NbScLi$_{4}$N$_{4}$ [P2/m], -3% uniaxial deformation along [100], cell otherwise fixed by DFT (PBE) => electron band mass 0.60 m_e
HfSnSiO$_{6}$ [P2] by DFT (PBEsol) => electron band mass 0.82 m_e
ordered Al$_{0.25}$In$_{0.75}$P [P-43m] by DFT (r2SCAN) => electron band mass 0.14 m_e
SnZr$_{2}$Pb$_{3}$O$_{9}$ [Amm2] by DFT (PBE) => electron band mass 0.39 m_e
CuAuCl$_{2}$ [P3m1] by WC => electron band mass 0.20 m_e
CdBa$_{2}$Ge$_{2}$O$_{7}$ [P-42$_{1}$m], cell parameters taken from Ba$_{2}$ZnGe$_{2}$O$_{7}$ by AM05 => electron band mass 0.38 m_e
TiSi3O8 [P3m1], +1.5% biaxial strain in the (10-10) plane by optB88-vdW (remark: doubtful) => electron band mass 5.04 m_e
titanium(IV) oxide [P3$_{2}$21], +1.2% isotropic strain within the (11-20) plane by GFN1-xTB (tight binding) => electron band mass 2.09 m_e; vs experiment: unstrained TiO2 (anatase, I41/amd): electron mass 1 m_e (smallest effective mass, slightly oxygen-deficient)